Simulation summary

When the formation of the SiH3⁺/SiH3SiH⁻ ion pair in electron collisions with free SiH(SiH3)2 molecules is calculated with r²SCAN-D4//ωB97X-D3(BJ) (remark: not checked against measurements), the thermodynamic threshold energy at 0 K is 9.20 eV.

When the formation of the ZrH3⁺/H⁻ ion pair in electron collisions with free ZrH4 molecules is calculated with ωB97M-V//ωB97X-D3(BJ) (remark: not checked against measurements), the thermodynamic threshold energy at 0 K is 9.72 eV.

When the process e⁻ + SnH3(SH) → SnH3⁻ + SH (DEA, gas phase) is calculated with PBE0-D3(BJ)//ωB97X-D3(BJ) (remark: not checked against measurements), the thermodynamic threshold energy at 0 K is 1.24 eV.

When the gas-phase dissociative ionization e⁻ + nPrNH2 → NH2CH2CH2 + CH3⁺ + 2 e⁻ (parent molecule: propylamine) is calculated with CCSD(T)//ωB97X-D3(BJ), the thermodynamic threshold energy at 0 K is 13.58 eV.

When the gas-phase dissociative electron attachment e⁻ + MeOH → CH3⁻ + OH (parent molecule: methanol) is calculated with r²SCAN-D4//ωB97X-D3(BJ) (remark: not checked against measurements), the thermodynamic threshold energy at 0 K is 3.74 eV.

We ran CCSD(T)//ωB97X-D3(BJ) on the gas-phase dissociative ionization e⁻ + ZnMe(OH) → ZnMe⁺ + OH + 2 e⁻ (remark: not checked against measurements) and found that its thermodynamic threshold energy at 0 K is 11.74 eV.

When the gas-phase dissociative electron attachment e⁻ + Co(acac)3 → Co(acac)2 + acac⁻ (acac: acetylacetonato) is calculated with r²SCAN-D4//ωB97X-D3(BJ) (remark: not checked against measurements), the thermodynamic threshold energy at 0 K is -0.13 eV.

We ran r²SCAN-D4//ωB97X-D3(BJ) on the gas-phase dissociative ionization e⁻ + V(OMe)4 → V(OMe)3⁺ + OCH3 + 2 e⁻ (remark: not checked against measurements) and found that its thermodynamic threshold energy at 0 K is 9.92 eV.

We ran CCSD(T)//ωB97X-D3(BJ) on the gas-phase electron–SnH(NH2)2 collision process yielding the Sn(NH2)2⁺ fragment ion, a neutral H atom and 2 free electrons (remark: not checked against measurements) and found that its thermodynamic threshold energy at 0 K is 9.54 eV.

When the gas-phase dissociative ionization e⁻ + SiF2(SMe) → SiF2 + SMe⁺ + 2 e⁻ is calculated with r²SCAN-D4//ωB97X-D3(BJ) (remark: not checked against measurements), the thermodynamic threshold energy at 0 K is 10.99 eV.

We ran PBE0-D3(BJ)//ωB97X-D3(BJ) on the gas-phase dissociative ionization e⁻ + Rh(CO)(CNMe) → Rh(CO) + CNMe⁺ + 2 e⁻ (CNMe: methyl isocyanide) (remark: not checked against measurements) and found that its thermodynamic threshold energy at 0 K is 13.05 eV.

We ran PBE0-D3(BJ)//ωB97X-D3(BJ) on the gas-phase EI fragmentation pathway Si(O)H + e⁻ → SiH + O⁺ + 2e⁻ (remark: not checked against measurements) and found that its thermodynamic threshold energy at 0 K is 19.73 eV.

When the gas-phase dissociative ionization e⁻ + SrMe2 → SrMe⁺ + CH3 + 2 e⁻ is calculated with PBE0-D3(BJ)//ωB97X-D3(BJ) (remark: not checked against measurements), the thermodynamic threshold energy at 0 K is 7.05 eV.

We ran B2GP-PLYP-D3(BJ)//ωB97X-D3(BJ) on the gas-phase dissociative ionization e⁻ + GaMe(NH2) → Ga(NH2)⁺ + CH3 + 2 e⁻ (remark: not checked against measurements) and found that its thermodynamic threshold energy at 0 K is 9.59 eV.

We ran ωB97M-V//ωB97X-D3(BJ) on the gas-phase ion-pair formation e⁻ + IO → O⁻ + I⁺ + e⁻ (remark: not checked against measurements) and found that its thermodynamic threshold energy at 0 K is 11.01 eV.

When the gas-phase dissociative ionization e⁻ + GeMe(OH)3 → GeMe(OH)2⁺ + OH + 2 e⁻ is calculated with r²SCAN-D4//ωB97X-D3(BJ) (remark: not checked against measurements), the thermodynamic threshold energy at 0 K is 11.38 eV.

When formation of the AsH3⁺ fragment ion via e⁻ + B(AsH3) → B + AsH3⁺ + 2e⁻ in the gas phase is calculated with CCSD(T)//ωB97X-D3(BJ) (remark: not checked against measurements), the thermodynamic threshold energy at 0 K is 9.88 eV.

When the gas-phase dissociative ionization e⁻ + IrMeCl2 → IrMeCl⁺ + Cl + 2 e⁻ is calculated with B2GP-PLYP-D3(BJ)//ωB97X-D3(BJ) (remark: not checked against measurements), the thermodynamic threshold energy at 0 K is 12.23 eV.

When the process e⁻ + SiH3(CF3) → SiH3⁻ + CF3 (DEA, gas phase) is calculated with PBE0-D3(BJ)//ωB97X-D3(BJ) (remark: not checked against measurements), the thermodynamic threshold energy at 0 K is 2.09 eV.

When the gas-phase ion-pair formation e⁻ + Nb(NtBu)Cl → NbCl⁻ + NtBu⁺ (rearranged) + e⁻ is calculated with r²SCAN-D4//ωB97X-D3(BJ) (remark: not checked against measurements; a ground state's spin is unsure), the thermodynamic threshold energy at 0 K is 10.04 eV.

We ran PBE0-D3(BJ)//ωB97X-D3(BJ) on the gas-phase dissociative ionization e⁻ + Bi(vinyl) → Bi + C2H3⁺ + 2 e⁻ (remark: not checked against measurements) and found that its thermodynamic threshold energy at 0 K is 10.88 eV.

We ran PBE0-D3(BJ)//ωB97X-D3(BJ) on dissociative electron capture by InF2(OH) in the gas phase giving InF2 + OH⁻ (remark: not checked against measurements) and found that its thermodynamic threshold energy at 0 K is 1.66 eV.

We ran B2GP-PLYP-D3(BJ)//ωB97X-D3(BJ) on the gas-phase dissociative ionization e⁻ + SiEt4 → SiEt3⁺ + C2H5 + 2 e⁻ (remark: not checked against measurements) and found that its thermodynamic threshold energy at 0 K is 9.64 eV.

When the gas-phase dissociative ionization e⁻ + GeMe(CF3) → GeMe⁺ + CF3 + 2 e⁻ is calculated with ωB97M-V//ωB97X-D3(BJ) (remark: not checked against measurements), the thermodynamic threshold energy at 0 K is 9.75 eV.

We ran ωB97M-V//ωB97X-D3(BJ) on the gas-phase ion-pair formation e⁻ + LaH(vinyl)2 → La(vinyl)2⁺ + H⁻ + e⁻ (remark: not checked against measurements) and found that its thermodynamic threshold energy at 0 K is 7.03 eV.

When the gas-phase dissociative ionization e⁻ + RhCp(cod) → Rh(cod)⁺ + Cp + 2 e⁻ (cod: 1,5-cyclooctadiene) is calculated with B2GP-PLYP-D3(BJ)//ωB97X-D3(BJ) (remark: not checked against measurements), the thermodynamic threshold energy at 0 K is 10.25 eV.

When the gas-phase dissociative ionization e⁻ + BBr3(PMe3) → BBr3 + PMe3⁺ + 2 e⁻ is calculated with ωB97M-V//ωB97X-D3(BJ) (remark: not checked against measurements), the thermodynamic threshold energy at 0 K is 9.31 eV.

When the SiFI2 + Br⁻ channel of DEA to gaseous SiFBrI2 is calculated with CCSD(T)//ωB97X-D3(BJ) (remark: not checked against measurements), the thermodynamic threshold energy at 0 K is 0.52 eV.

We ran r²SCAN-D4//ωB97X-D3(BJ) on the gas-phase dissociative ionization e⁻ + Ni(CO)2 → Ni(CO)⁺ + CO + 2 e⁻ (remark: not checked against measurements) and found that its thermodynamic threshold energy at 0 K is 10.33 eV.

We ran r²SCAN-D4//ωB97X-D3(BJ) on the gas-phase dissociative electron attachment e⁻ + BMeEt → BEt + CH3⁻ (remark: not checked against measurements) and found that its thermodynamic threshold energy at 0 K is 3.61 eV.

When the gas-phase dissociative ionization e⁻ + CoCp(CNMe) → CoCp + CNMe⁺ + 2 e⁻ (CNMe: methyl isocyanide) is calculated with ωB97M-V//ωB97X-D3(BJ) (remark: not checked against measurements), the thermodynamic threshold energy at 0 K is 13.27 eV.

We ran r²SCAN-D4//ωB97X-D3(BJ) on the gas-phase dissociative electron attachment e⁻ + EtOH → OEt + H⁻ (parent molecule: ethanol) (remark: not checked against measurements; a structure keeps a stray imaginary mode) and found that its thermodynamic threshold energy at 0 K is 3.44 eV.